DFT results

Zn in place of one Al atom in the top plane of the Al-terminated NiAl(100) surface by BEEF-vdW on rescaled rev-vdW-DF2 geometries (remark: the same calculation in rev-vdW-DF2 missed its lab check on pure metals; the clean slab may be magnetic) => substitution energy (Zn taken from solid Zn, Al returned to solid Al) 0.01 eV
Sn in place of one N atom in the top plane of the TiN(100) surface, Sn relaxes off the site by RPBE on rescaled rev-vdW-DF2 geometries (remark: the same calculation in rev-vdW-DF2 missed its lab check on pure metals) => substitution energy (Sn taken from solid α-Sn, N returned to gaseous NH3 minus 3/2 H2) 1.27 eV, segregation energy (from the like site 4.3 Å deep, negative if this site is favored) -8.87 eV
Si-terminated C49-TiSi2(021) with Ir in place of one Si atom 5.1 Å below the surface, axis setting a < c < b by rev-vdW-DF2 (remark: this method missed its lab check on pure metals; the real surface would probably be partly covered by its own adatoms) => substitution energy (Ir taken from solid Ir, Si returned to solid Si) 0.21 eV
one W atom filling a single Si vacancy 5.1 Å beneath the Si/Ti-terminated (0001) facet of Ti5Si3 by RPBE on rescaled rev-vdW-DF2 geometries (remark: the same calculation in rev-vdW-DF2 missed its lab check on pure metals; run without spin, though it may be magnetic) => substitution energy (W taken from solid W, Si returned to solid Si) 3.13 eV
one Hf atom filling a single Si vacancy 5.0 Å beneath the Si/Ti-terminated (210) facet of TiSi, axes labelled so that b < c < a by RPBE on rescaled rev-vdW-DF2 geometries (remark: the same calculation in rev-vdW-DF2 missed its lab check on pure metals) => substitution energy (Hf taken from solid Hf, Si returned to solid Si) 3.44 eV
one Mg atom filling a single Ni vacancy 0.1 Å beneath the Ni/Si-terminated (010) facet of NiSi, shortest axis b, longest axis c by rev-vdW-DF2 (remark: this method missed its lab check on pure metals; metastable, as a structure with a displaced host atom lies lower) => substitution energy (Mg taken from solid Mg, Ni returned to ferromagnetic solid Ni) 0.04 eV, segregation energy (from the like site 5.0 Å deep, negative if this site is favored) -2.43 eV